trigonal NbMo3Se3Te5 (#156)
functional: PET-OMat-S (machine-learned potential)
remark: doubtful: it includes the strain energy of another functional's geometry
formation energy: -0.4 eV per atom

orthorhombic Sr4SeTe3 (#65), -2.4% uniaxial strain parallel to [100]
functional: MVS
hole mass (harmonic mean over directions): 0.439 m_e

Hf2ZrTiN4 (C2/m), -1% uniaxial strain along [100]
functional: WC
density of states within about 0.2 eV of the Fermi level: 0.368 states/eV per atom

orthorhombic AlGaB4 (#71)
functional: r2SCAN
volume: 9 Å³ per atom

BeCd5S2Te4 (P3m1)
functional: PBEsol
remark: without LO-TO splitting
highest zone-center phonon: 564 cm⁻¹

cubic BaSrCrSnO6 (#216), biaxial ε∥ = -3%, (001) plane
functional: PBEsol+DMFT
largest lasting moment of a d shell in the paramagnet: 1.967 μB
largest instantaneous moment of a d shell: 2.302 μB

tetragonal In2AlTe4 (#82)
functional: r2SCAN
volume: 37 Å³ per atom

monoclinic Si2H4O2SSe (#7)
functional: rVV10
volume: 15 Å³ per atom